DFT results

When the S_Se defect (site 3 of 7) in triclinic Nb2 Se7 Te1 W2 in P1 (1 out of 14) is calculated with HSE06+D3(BJ) (remark: doubtful: the cells may differ in a second way, such as a distortion that only some of them made, so their differences needn't come from the stated change), the substitution energy is -0.56 eV.